Calculated properties

Task: estimate the r2SCAN shifted to the HSE06 gap result for NaGeTaO5 in C2/c.
Answer: lowest photon energy with direct absorption coefficient α_dir ≥ 1 μm⁻¹ 5.49 eV, calculated blueshift of the absorption onset from the bandgap 0.33 eV, lowest photon energy with direct absorption coefficient α_dir ≥ 10 μm⁻¹ 5.90 eV, linear absorption coefficient (direct transitions, 589 nm) 0.00 per μm and ideal solar cell efficiency for a 0.5 μm thick absorber with direct absorption only 0.0 %

Q: What does r2SCAN+rVV10 shifted to the HSE06 gap give for C₁₃H₆O₄S₅ in #8?
A: The lowest photon energy with direct absorption coefficient α_dir ≥ 1 μm⁻¹ is 2.82 eV, the calculated blueshift of the absorption onset from the bandgap is 0.02 eV, the lowest photon energy with direct absorption coefficient α_dir ≥ 10 μm⁻¹ is 2.87 eV, the linear absorption coefficient (direct transitions, 589 nm) is 0.00 per μm and the ideal solar cell efficiency for a 0.5 μm thick absorber with direct absorption only is 6.8 %.

Q: What does r2SCAN shifted to the HSE06 gap give for low-temperature lawsonite CaAl₂Si₂O₇(OH)₂·H₂O in #33?
A: The lowest photon energy with direct absorption coefficient α_dir ≥ 1 μm⁻¹ is 7.61 eV, the calculated blueshift of the absorption onset from the bandgap is 0.48 eV, the lowest photon energy with direct absorption coefficient α_dir ≥ 10 μm⁻¹ is 8.66 eV, the linear absorption coefficient (direct transitions, 589 nm) is 0.00 per μm and the ideal solar cell efficiency for a 0.5 μm thick absorber with direct absorption only is 0.0 %.

Task: estimate the r2SCAN shifted to the HSE06 gap result for orthorhombic perovskite HoGaO₃ (remark: 4f levels left out).
Answer: lowest photon energy with direct absorption coefficient α_dir ≥ 1 μm⁻¹ 5.86 eV, calculated blueshift of the absorption onset from the bandgap 0.05 eV, lowest photon energy with direct absorption coefficient α_dir ≥ 10 μm⁻¹ 6.42 eV, linear absorption coefficient (direct transitions, 589 nm) 0.00 per μm and ideal solar cell efficiency for a 0.5 μm thick absorber with direct absorption only 0.0 %

Q: What does r2SCAN+rVV10 shifted to the HSE06 gap give for C₃H₁₂BN in #14?
A: The lowest photon energy with direct absorption coefficient α_dir ≥ 1 μm⁻¹ is 7.86 eV, the calculated blueshift of the absorption onset from the bandgap is 0.23 eV, the lowest photon energy with direct absorption coefficient α_dir ≥ 10 μm⁻¹ is 8.20 eV, the linear absorption coefficient (direct transitions, 589 nm) is 0.00 per μm and the ideal solar cell efficiency for a 0.5 μm thick absorber with direct absorption only is 0.0 %.

Task: estimate the r2SCAN+rVV10 shifted to the HSE06 gap result for MgBr2·H2O in Pnma.
Answer: lowest photon energy with direct absorption coefficient α_dir ≥ 1 μm⁻¹ 5.84 eV, calculated blueshift of the absorption onset from the bandgap 0.07 eV, lowest photon energy with direct absorption coefficient α_dir ≥ 10 μm⁻¹ 6.61 eV, linear absorption coefficient (direct transitions, 589 nm) 0.00 per μm and ideal solar cell efficiency for a 0.5 μm thick absorber with direct absorption only 0.0 %

Q: What does r2SCAN shifted to the HSE06 gap give for RbBe₂InF₈ in #12?
A: The lowest photon energy with direct absorption coefficient α_dir ≥ 1 μm⁻¹ is 7.60 eV, the calculated blueshift of the absorption onset from the bandgap is 0.14 eV, the lowest photon energy with direct absorption coefficient α_dir ≥ 10 μm⁻¹ is 8.63 eV, the linear absorption coefficient (direct transitions, 589 nm) is 0.00 per μm and the ideal solar cell efficiency for a 0.5 μm thick absorber with direct absorption only is 0.0 %.

Task: estimate the r2SCAN shifted to the HSE06 gap result for Mg₇Al₂₂O₄₀ in #8.
Answer: lowest photon energy with direct absorption coefficient α_dir ≥ 1 μm⁻¹ 6.57 eV, calculated blueshift of the absorption onset from the bandgap 0.97 eV, lowest photon energy with direct absorption coefficient α_dir ≥ 10 μm⁻¹ 7.85 eV, linear absorption coefficient (direct transitions, 589 nm) 0.00 per μm and ideal solar cell efficiency for a 0.5 μm thick absorber with direct absorption only 0.0 %

Q: What does r2SCAN shifted to the HSE06 gap give for ScIn(PO₄)₂ in #119?
A: The lowest photon energy with direct absorption coefficient α_dir ≥ 1 μm⁻¹ is 6.56 eV, the calculated blueshift of the absorption onset from the bandgap is 0.61 eV, the lowest photon energy with direct absorption coefficient α_dir ≥ 10 μm⁻¹ is 6.73 eV, the linear absorption coefficient (direct transitions, 589 nm) is 0.00 per μm and the ideal solar cell efficiency for a 0.5 μm thick absorber with direct absorption only is 0.0 %.

Q: What does r2SCAN shifted to the HSE06 gap give for Ca2AsPO7 in Cm?
A: The lowest photon energy with direct absorption coefficient α_dir ≥ 1 μm⁻¹ is 6.56 eV, the calculated blueshift of the absorption onset from the bandgap is 0.34 eV, the lowest photon energy with direct absorption coefficient α_dir ≥ 10 μm⁻¹ is 7.45 eV, the linear absorption coefficient (direct transitions, 589 nm) is 0.00 per μm and the ideal solar cell efficiency for a 0.5 μm thick absorber with direct absorption only is 0.0 %.

Q: What does r2SCAN+rVV10 shifted to the HSE06 gap give for LiH₂Cl in #38?
A: The lowest photon energy with direct absorption coefficient α_dir ≥ 1 μm⁻¹ is 7.86 eV, the calculated blueshift of the absorption onset from the bandgap is 0.07 eV, the lowest photon energy with direct absorption coefficient α_dir ≥ 10 μm⁻¹ is 8.11 eV, the linear absorption coefficient (direct transitions, 589 nm) is 0.00 per μm and the ideal solar cell efficiency for a 0.5 μm thick absorber with direct absorption only is 0.0 %.

Q: What does r2SCAN shifted to the HSE06 gap give for RbLiZnO2 in I-4m2?
A: The lowest photon energy with direct absorption coefficient α_dir ≥ 1 μm⁻¹ is 4.06 eV, the calculated blueshift of the absorption onset from the bandgap is 0.13 eV, the lowest photon energy with direct absorption coefficient α_dir ≥ 10 μm⁻¹ is 4.83 eV, the linear absorption coefficient (direct transitions, 589 nm) is 0.00 per μm and the ideal solar cell efficiency for a 0.5 μm thick absorber with direct absorption only is 0.0 %.